[PBE] orthorhombic Al8CuAg3 in #21, under biaxial strain of +1.6% in the (001) plane, other dimensions fixed: mean in-plane stress, positive in tension = 2.855 GPa
[PBEsol] tetragonal SnTaBa2O6 in #123, (001) biaxial strain, ε = +4.5%: mean in-plane stress, positive in tension = 11.65 GPa
[PBE] Cd4SbB3O10 in Cm, -3% biaxial strain in the (010) plane: mean in-plane stress, positive in tension = -5.078 GPa
[rev-vdW-DF2] trigonal VHfS4 in #164, (0001) biaxial strain, ε = -1.2%: mean in-plane stress, positive in tension = -2.084 GPa
[PBE+D3(BJ)] trigonal ordered GaSe0.625S0.375 in #156, under biaxial strain of -4.5% in the (0001) plane, other dimensions fixed: mean in-plane stress, positive in tension = -6.936 GPa
[PBEsol] orthorhombic lithium disilicate (Li2Si2O5) in #37, under biaxial strain of +3% in the (001) plane, other dimensions fixed: mean in-plane stress, positive in tension = 5.424 GPa
[PBE] orthorhombic ZnCa2O3 in #71, under biaxial strain of +3.6% in the (001) plane, other dimensions fixed: mean in-plane stress, positive in tension = 8.603 GPa
[PBE] BaCu2O2 in I41/amd, -4.5% biaxial strain in the (100) plane, other dimensions held (remark: doubtful): mean in-plane stress, positive in tension = -11.33 GPa
[PBE] Ag3CuIn8 in C222, -3% biaxial strain in the (001) plane: mean in-plane stress, positive in tension = -4.388 GPa
[PBE] Ba3SrNb2O9 in P-3m1, +3% biaxial strain in the (0001) plane, other dimensions held: mean in-plane stress, positive in tension = 6.168 GPa
[PBE] Ag2CuSn in P21/m, -1.2% biaxial strain in the (001) plane: mean in-plane stress, positive in tension = -0.724 GPa
[r2SCAN] orthorhombic Ti2HfSrBa2O9 in #65, (001) biaxial strain, ε = -2%: mean in-plane stress, positive in tension = -8.277 GPa
[PBEsol] ideal β-cristobalite GeO2 in Fd-3m, -1% biaxial strain in the (110) plane: mean in-plane stress, positive in tension = -1.682 GPa
[LDA] rhombohedral Ga2InScO6 in #146, under biaxial strain of -1.5% in the (0001) plane, other dimensions fixed: mean in-plane stress, positive in tension = -8.591 GPa
[PBE] hexagonal ordered Si0.5Sn0.5 in #186, (0001) biaxial strain, ε = +1% (remark: doubtful): mean in-plane stress, positive in tension = 1.394 GPa
[PBE] monoclinic GaInSc4N6 in #12, under biaxial strain of -4.5% in the (001) plane, other dimensions fixed: mean in-plane stress, positive in tension = -26.77 GPa